compound & system & functional & remark & vertical +2→+1 transition level above the VBM of monoclinic HfO$_2$ [eV] & E$_{rel}$ (q: +2 → +1, after the vertical transition) [eV] & vertical +1→+2 transition level above the VBM of monoclinic HfO$_2$ [eV] & E$_{rel}$ (q: +1 → +2, after the vertical transition) [eV] & ΔQ between the relaxed geometries of charge states +2 and +1 [amu^½ Å] \\
\hline
O vacancy in the near-interface region of crystalline monoclinic HfO$_2$(001) on amorphous SiO$_2$ & 6.2 Å into the amorphous SiO2 from interface 2, at a site bonded to 2 Si & HSE06 & one site in one model; a metastable level; includes a wider rearrangement of the stack; not converged with the cell's size; this method missed its lab check & 5.60 & 2.35 & 1.07 & 2.19 & 3.3 \\